First-principles data

r2SCAN gives Ni5Pt2GaSi2 in P4/mbm, No. 127 a number of electrons in occupied 3d states per Ni atom of 8.9, a DOS-weighted average of E − EF over occupied Ni 3d states of -2.14 eV, a number of electrons in occupied 5d states per Pt atom of 9.0, a DOS-weighted average of E − EF over occupied Pt 5d states of -4.16 eV, a number of electrons in occupied 4s states per Ga atom of 1.3 and a DOS-weighted average of E − EF over occupied Ga 4s states of -7.36 eV.
r2SCAN+rVV10 predicts that Rb2ThI4Cl2 in C2/m, No. 12 has a calculated smallest direct gap including spin–orbit coupling (SOC) of 3.53 eV.
r2SCAN gives spinel Ag2MoO4 an average Ag Bader charge of 0.76 e, an average Mo Bader charge of 2.66 e and an average O Bader charge of -1.05 e.
r2SCAN gives Ag5Au6 in C2/m an average Ag Bader charge of 0.20 e and an average Au Bader charge of -0.17 e.
r2SCAN+rVV10 gives Cu2ZnSnTe3Se in Cm, No. 8 an interband ε2 at 0.5 eV of 3.8, an interband ε2 at 0.75 eV of 4.8, an interband ε2 at 1 eV of 7.5, an interband ε2 at 1.25 eV of 8.3, an interband ε2 at 1.5 eV of 6.5 and an interband ε2 at 2 eV of 4.0.
r2SCAN gives CaIrGa in Imma, No. 74 a size of the Ga NMR quadrupolar coupling CQ of 41.0 MHz and a highest Ga NQR frequency of 21.1 MHz.
r2SCAN predicts that Cu2TiS4 in Imma has a V/N of 18 Å³/atom.
r2SCAN+rVV10 predicts that AgTeCl in C2/m, No. 12 has an average interband contribution to Im(ε) in the 800–2500 nm range of 5.4.